DFT results

formula & case & theory & remark & result \\
\hline
clean molybdenum (110) surface & reaction Si(OH)(OtBu)3 → Si(OH)(OtBu)2* + OtBu* (Si(OH)(OtBu)3 = tris(tert-butoxy)(hydroxy)silane) at a full inhibitor layer of aniline (bound by aniline → C6H6N* + ½ H2; 2.6 per nm²), less one molecule per cell,, 1.54 nm² cell & rev-vdW-DF2//r2SCAN+rVV10 & not checked against measurements & TS energy relative to separated reactants 1.42 eV; barrier height measured from the adsorbed state 2.65 eV; increase in TS energy caused by the inhibitor, relative to the uninhibited surface, each at its best site 2.82 eV; ΔE_r for forming the adsorbed products from the non-interacting reactants 0.30 eV \\
OH-terminated wz-CoO(0001), 5.7 bridge-bonded OH per nm², a model for cobalt's native oxide & reaction C4H9O3P* + H* + H2O → BuPO3H2 + OH* at a full inhibitor layer of butylphosphonic acid (bound by BuPO3H2 → PC4H10O3* + H*; 2.8 per nm²), 1.40 nm² cell & r2SCAN+rVV10 & an unconfirmed saddle & lower limit of the transition-state imaginary frequency 73 cm⁻¹ \\
OH-terminated amorphous HfO2 (6.7 OH nm⁻²) & reaction O-H* + Ge2H6 → O-GeH3* + GeH4, 1.19 nm² cell, gas at 10 Pa & transition-state theory on r2SCAN+rVV10 & this method missed its lab check on sticking probabilities; a higher saddle may lie on the way; an approximate top, which may be no true saddle; one patch of a glass that a learned potential made & log10 of the site-normalised net rate (s⁻¹) at 150 °C, parallel reactions not considered -6.1; log10 of the site-normalised net rate (s⁻¹) at 250 °C, parallel reactions not considered -5.1; log10 of the site-normalised net rate (s⁻¹) at 350 °C, parallel reactions not considered -4.3; log10 of the site-normalised net rate (s⁻¹) at 450 °C, parallel reactions not considered -3.8 \\
non-crystalline RuO2 skin on Ru(0001) carrying 3.8 OH groups per nm² (native oxide of ruthenium, modelled) & reaction C6H6N* + H2O → aniline + OH* at a full inhibitor layer of aniline (bound by aniline + OH* → C6H6N* + H2O; 3.8 per nm²), 1.57 nm² cell, gas at 10 Pa & transition-state theory on rev-vdW-DF2//r2SCAN+rVV10 & r2SCAN+rVV10 missed its lab check on layers' densities and losses; a higher saddle may lie on the way; an upper limit; its electronic state is in doubt; one patch of a glass that a learned potential made & log10 of the site-normalised net rate (s⁻¹) at 150 °C, parallel reactions not considered -4.1; log10 of the site-normalised net rate (s⁻¹) at 250 °C, parallel reactions not considered -2.4; log10 of the site-normalised net rate (s⁻¹) at 350 °C, parallel reactions not considered -1.8; log10 of the site-normalised net rate (s⁻¹) at 450 °C, parallel reactions not considered -1.5 \\